Calculated properties

With optB88-vdW//rev-vdW-DF2, we obtain for the reaction CH2NH* → CH2* + NH* on Mo(111) (remark: not checked against measurements) an energy change of the surface reaction, each species adsorbed on its own of -0.42 eV. With r²SCAN+rVV10//rev-vdW-DF2, we obtain for the step in which adsorbed H₂O and adsorbed F react to give adsorbed HF and adsorbed OH on Rh(211) (remark: not checked against measurements; the slab's lower magnetic state isn't used) an energy change of the surface reaction, each species adsorbed on its own of 0.22 eV.